DFT results

According to DFT (LDA), Ba2Ru2O7 (Fd-3m) (on the lattice of Ca2Ru2O7) has an electronic density of states near the Fermi level (within about 0.4 eV) of 0.660 states/eV per atom.

At the HSE12 level, AlCu3Nb (Cmcm) (uniaxially strained by +1.5% along [001], zero transverse strain) shows a calculated energy band gap of 0.00 eV.

At the HSE06+D3 level, C6H16O14 (P-1) shows a longest H bond length in the first coordination shell of 1.002 Å.

According to DFT (LDA), ordered Y2Si2.5Ge0.5 (C2/m) (+1% strain applied along the [001] axis) has an electronic density of states near the Fermi level (within about 0.2 eV) of 0.293 states/eV per atom.

According to DFT-HSE06, Fe2Pt (P-3m1) has a mean atomic volume of 13.9 A^3/atom.

When Ge (Fd-3m) is measured, the microindentation hardness is 7.644 GPa and the longitudinal speed of sound is 5.4 km/s. When Ge (cubic, Fd-3m) is measured, the transverse speed of sound is 3.207 km/s (0 K). When Ge (diamond cubic, Fd-3m) is measured, the Poisson's ratio is 0.278 (125 to 375 K). At the vdW-DF-cx level, Ge-III shows a C33 of 91.71 GPa, a C44 of 50.95 GPa, a Poisson's ratio from the Hill-averaged bulk and shear moduli of 0.194, a H_V (empirical estimate) of 7.292 GPa, a polycrystalline longitudinal elastic wave velocity v_l of 4.752 km s⁻¹ and an aggregate shear-wave velocity V_S of 2.928 km s⁻¹.

According to DFT (LDA), Au12Cr2Mo (I4/m) (remark: doubtful: it includes the strain energy of another functional's geometry) has an E_form of 0.14 eV per atom.

According to vdW-DF-C09, BaPb3Pt (I4mm) has a mean atomic volume of 29.7 A^3/atom.

According to DFT-PBEsol, Co2NiAg3 (P3m1) (+1% biaxial strain in the (0001) plane) has a lattice strain Δd/d_0 of the (0001) planes of -0.730 %.

According to PET-OMat-S (machine-learned potential), V3Mo2 (R-3m) (-3% uniaxial strain along [11-20]) has a mean atomic volume of 14.3 A^3/atom.

According to DFT-r2SCAN, Ag2BaNb2O7 (I4/mmm) has a ρ of 6.346 g cm⁻³, a mean nearest-neighbor separation of 2.108 Å, a unit-cell parameter a of 4.005 Å, a lattice constant c of 21.23 Å and a mean distance d_avg of the 4 nearest atoms from the Ag site of 2.378 Å.

At the DFT-r2SCAN level, Ba4Hf3O10 (I4/mmm) shows a ρ of 7.929 g cm⁻³, a mean nearest-neighbor separation of 2.247 Å, a unit-cell parameter a of 4.162 Å, a lattice constant c of 30.11 Å and a mean distance d_avg of the 6 nearest atoms from the Hf site of 2.083 Å.